Computed values

According to DD-PBE0 on HSE06 geometries, a N–In defect pair (N_O–In_Hf) in monoclinic hafnium dioxide in P21/c (charge +1, spin 1/2, on the O site with 3 Hf at a mean 2.08 Å, about C1 symmetry, nucleus: Hf with 6 O at 2.05 to 2.24 Å and 1 N at 2.25 Å, 2.25 Å from the atom with the most spin) has a net spin on the atom (in its Voronoi cell) of -0.005 electrons.
According to HSE06 (relaxed in HSE06), a-Ga-Sn-Zn-O (Ga:Sn:Zn = 1:2:4) containing an H_i defect (average over sites) (remark: a learned potential made the glass; probably too shallow; leaves out levels buried in the valence band, so may be too shallow) has a filled Kohn-Sham level of H relative to the conduction band minimum (charge -1) of -2.09 eV.
According to HSE06 ΔSCF on r²SCAN+rVV10 geometries, a Cl atom (bonded to Si of the surface) of reacted MoO2Cl2 (split into ClMoO2 (on Si) and Cl (on Si)) on bare Si(100) p(2×2) surface with tilted dimers (0.85 nm⁻² coverage) (remark: its lab check passed, but had no case like this; other products may be lower) has a core-level Cl 2p3/2 binding energy (from the vacuum level of the adsorbate-free surface, calibrated to one measured line) of 204.05 eV.
At the PW6B95-D3(BJ)//ωB97X-D3(BJ) level, the oxidative-addition pathway from Ir(acac)(CO)2 + GeH4 to IrH(GeH3)(acac)(CO)2 in the gas phase (acac: acetylacetonate) (remark: the same calculation in ωB97M-V missed its lab check on activation energies) shows an activation enthalpy at 298 K (from separated reactants, singlet path) of 72.4 kJ/mol.
According to PBE0-D3(BJ)//ωB97X-D3(BJ), the gas-phase ion-pair formation e⁻ + Zr(NMe2) → Zr⁻ + NMe2⁺ (rearranged) + e⁻ (remark: not checked against measurements; a ground state's spin is unsure; an atom's spin-orbit lowering may be too small) has a thermochemical threshold energy at 0 K of 8.79 eV.
According to HSE06, an O vacancy with added 2 H near the interface of amorphous ZrO2 on amorphous SiO2 (0.3 Å into the amorphous ZrO2 from interface 1) (remark: one site in one model; not checked against measurements) has a binding energy (positive if bound) relative to 2 free H atoms (charge +1 before and after) of 4.58 eV, a binding energy (positive if bound) relative to 2 free H atoms (charge 0 before and after) of 5.14 eV, a binding energy (positive if bound) relative to 2 free H atoms (charge -1 before and after) of 5.26 eV, a binding energy (positive if bound) relative to 2 free H atoms (charge -2 before and after) of 5.73 eV and a binding energy (positive if bound) relative to 2 free H atoms (Fermi level at the CBM of amorphous ZrO2) of 5.73 eV.
According to RPBE, a single Co adatom on Ta(110) with Ir in a quarter of its top layer (remark: not checked against measurements; may be too low, as the atom has already sunk at this saddle; the added element's arrangement is assumed) has a barrier for exchange with a surface atom of 0.625 eV.
At the transition-state theory on RPBE with PBEsol's prefactor level, the Fe monomer at an A step (square microfacet) on Rh(111) (remark: the same calculation in r2SCAN+rVV10 missed its lab check on barriers) shows a rate per path of descending the step by a hop (25 °C) of 12000 s⁻¹, a rate per path of descending the step by a hop (100 °C) of 580000 s⁻¹, a rate per path of descending the step by a hop (250 °C) of 4.8e+07 s⁻¹ and a rate per path of descending the step by a hop (400 °C) of 5.5e+08 s⁻¹.
According to PBEsol, a Fe monomer on Cu(110) (remark: the same calculation in r2SCAN+rVV10 missed its lab check on metal adatoms; the adatom is metastable, as it's lower once it enters or rearranges the surface) has an adsorption energy from the free atom (negative if bound) of -4.042 eV.
At the r2SCAN level, an O atom (neighbours Ga at 1.86 Å (which has 5 O), Zn at 1.87 Å (4 O), Zn at 1.91 Å (4 O); 2.98 Å from the defect) at an O vacancy (charge +2; the missing O was bonded to 1 Ga and 3 Zn; nearest metals Zn at 1.7 Å, Ga at 2.3 Å, Ga at 2.6 Å, Zn at 2.8 Å and Zn at 2.8 Å) in a-InGaZnO (In:Ga:Zn = 1:3:6) (remark: such values missed their lab check; a learned potential made the glass; includes a lasting rearrangement of the glass) shows a quadrupole coupling C_Q of ¹⁷O of 5.33 MHz and a field-gradient asymmetry η of 0.48.
At the r2SCAN level, O_i point defect near the interface of a-HfO2 on a-In2O3 (d = 1.4 Å from interface 1 into a-In2O3, first shell: 2 In / 1 O (charge +2), 4 In (charge -2)) (remark: one site in one model; one charge is only metastable; the glass itself may hold the carrier; not converged with the cell's size; the same calculation in HSE06 missed its lab check) shows a transition level above valence band of amorphous In2O3 (0/-1) of 1.23 eV.
According to r2SCAN, mode I cleavage on (100) in indium monophosphide (InP) in F-43m (interlayer spacing 1.48 Å at the cut, P termination on one face and In on the other) (remark: may depend on the slab's thickness) has a rigid separation energy (rigidly separated, far apart) of 3.592 J/m².